First-principles data

VO⁺ formation from gas-phase VOCl (e⁻ + VOCl → VO⁺ + Cl + 2e⁻) by ωB97M-V//ωB97X-D3(BJ) (remark: not checked against measurements) → thermochemical threshold energy at 0 K 11.73 eV
reaction InH3(PH3)(g) + e⁻ → InH2(PH3)⁻(g) + H(g) by B2GP-PLYP-D3(BJ)//ωB97X-D3(BJ) (remark: not checked against measurements) → thermochemical threshold energy at 0 K 1.88 eV